Computed values

Q: What does r2SCAN give for NiZn7 in Fm-3m (-3.6% biaxial strain in the (111) plane, other dimensions held)?
A: The density of states within about 0.2 eV of the Fermi level is 0.229 states/eV per atom, the energy relative to the unstrained cell is 34.78 meV/atom and the mean in-plane stress, positive in tension is -12.47 GPa.

Q: What does SCAN+rVV10 give for Ni2AuCuSn4 in P-3m1?
A: The density of states within about 0.2 eV of the Fermi level is 0.398 states/eV per atom.

Task: estimate the PBEsol result for Mo2IrAg2Pt3 in Pmm2, no. 25 (remark: without LO-TO splitting).
Answer: top optical phonon 218 cm-1

Task: estimate the PBEsol result for MoWCr4 in Pmma, no. 51.
Answer: energy of formation 0.08 eV/atom

Task: estimate the r2SCAN result for HfAl2F8 in C2/m, no. 12 (+1% biaxial strain parallel to (010)).
Answer: hole mass (harmonic mean over directions) 2.199 m_e, energy relative to the unstrained cell 0.944 meV/atom and mean in-plane stress, positive in tension 1.742 GPa

Task: estimate the TM result for TaW2N3 in R32, no. 155.
Answer: energy of formation -0.51 eV/atom

Task: estimate the HSE06 result for In3N2Sb in P31m, no. 157 (uniaxial strain ε = +2% along [0001]).
Answer: density of states within about 0.4 eV of the Fermi level 0.161 states/eV per atom

Q: What does r2SCAN give for MgZnSn2P4O16 in C2/m, no. 12 (+1.5% biaxial strain parallel to (001))?
A: The mean electron mass is 0.49 m_e.

Task: estimate the r2SCAN result for InGa3SbAs3 in P1, no. 1 (remark: doubtful: the gap is so narrow that the bands may be inverted).
Answer: mean electron mass 0.03 m_e

Q: What does PBEsol give for Hg2CaGe in Fm-3m, no. 225?
A: The energy of formation is -0.34 eV/atom.

Task: estimate the CHGNet 0.3.0 (machine-learned potential) result for FeGaO4 in I4_1md, no. 109 (+1.6% biaxial strain parallel to (001), zero out-of-plane strain).
Answer: energy relative to the unstrained cell 3.533 meV/atom and mean in-plane stress, positive in tension 3.282 GPa

Q: What does r2SCAN give for CuAgSbO3 in Pc, no. 7 (in the CuAgBiO3 lattice)?
A: The mean electron mass is 1.18 m_e.

Q: What does TASK give for IrAsTe in Pca2_1, no. 29 (uniaxial strain ε = -2.25% along [010])?
A: The median energy of the optical transitions is 4.268 eV.

Task: estimate the HSE06+D3 result for alpha-carbon tetrafluoride (at a pressure of 1 GPa).
Answer: computed band gap 12.08 eV

Task: estimate the r2SCAN result for GeSi3C3 in R3m (at 2.5 GPa).
Answer: lattice constant a 3.006 Å, lattice constant c 64.36 Å, density 3.815 g/cm³, mean distance to the nearest neighbour 1.914 Å, shortest distance from Ge to its first shell of neighbours 1.909 Å and longest distance from Ge to its first shell of neighbours 3.006 Å

Q: What does mTASK give for MoSn3S8 in P3m1, no. 156?
A: The computed band gap is 0.00 eV.